First-principles data

Compound; Space group; Method; Free path beyond which half of the heat is carried at 300 K by the Boltzmann equation in r2SCAN+U [nm]; Share of the heat-carrying phonons' scattering that is by four-phonon collisions at 300 K by the Boltzmann equation in r2SCAN+U [%]
Au2NiGeO4; #10; r2SCAN+U; 61.9; 14.5
VNiLiO4; #74; r2SCAN+U; 33.9; 6.0